Computed values

| formula | symmetry | case | functional | remark | result | observed |
|---|---|---|---|---|---|---|
| RhAuAg4 | Pmmm | - | PBEsol | - | density of states within about 0.2 eV of the Fermi energy 0.613 states/eV per atom; spin polarisation in the vicinity of the Fermi level -25.03 %; Voigt–Reuss–Hill shear modulus 43.34 GPa; Young's modulus (Voigt–Reuss–Hill average) 118.3 GPa; maximum atom-resolved spin moment 0.427 μ_B; Poisson's ratio ν_H in the Hill approximation 0.365 | - |
| SnGe5C2 | R3m, rhombohedral | (0001)-plane biaxial strain: -1.5% | TPSS | - | density of states within about 0.2 eV of the Fermi energy 0.110 states/eV per atom | - |
| FeV | Pm-3m | - | r²SCAN+SOC | doubtful | density of states within about 0.2 eV of the Fermi energy 0.865 states/eV per atom; maximum atom-resolved spin moment 2.469 μ_B; maximum absolute local orbital moment 0.040 μ_B | ordered moment = 0.9 μB (for Fe, ordered alloy, sublattice average, slight atomic disorder, neutron diffraction) |
| Re2SSeTe2 | P3m1, trigonal | - | HSE06+D3(BJ) | - | density of states within about 0.2 eV of the Fermi energy 0.434 states/eV per atom; maximum atom-resolved spin moment 0.808 μ_B | - |